Computed values

According to LDA, CdGaBiTe2Se2 (space group C2) (remark: doubtful: it includes the strain energy of another functional's geometry) has an energy of mixing from CdBi2Te2Se2 and CdGa2Te2Se2 in the C2 structure of 101.7 meV/atom.